DFT results

| Compound | System | Theory | Remark | Core-level Cd 3d binding-energy shift (relative to the perfect crystal) [eV] | Initial-state part of the Cd 3d shift (relative to the perfect crystal) [eV] | Final-state (screening) part of the Cd 3d shift (relative to the perfect crystal) [eV] |
|---|---|---|---|---|---|---|
| CdTe | germanium at the cadmium position (Ge_Cd), charge 0, atom: Cd with 4 Te at 2.84 Å, 4.7 Å from the defect | r2SCAN ΔSCF | such values missed their lab check, which had only other elements | 0.00 | 0.02 | -0.02 |